Simulation summary

cubic Y2O3, point defect C_{Y}, substitutional on Wyckoff site 24d with 6 oxygen atoms around it at a mean 2.28 Å, each species in equilibrium with its pure element by rev-vdW-DF2 with HSE06 band edges (remark: not checked against measurements) -> formation energy for EF in the middle of the band gap 8.82 eV, stable charge state q at midgap EF 1 e
RhCl(PF3)* ⟶ Rh(PF3)* + Cl* at the Si-terminated (011) facet of RhSi (MnP structure type, lattice constants b < a < c) by optB88-vdW//rev-vdW-DF2 (remark: this method puts whole depositions too far uphill) -> ΔE of reaction with adsorbates at infinite separation -0.16 eV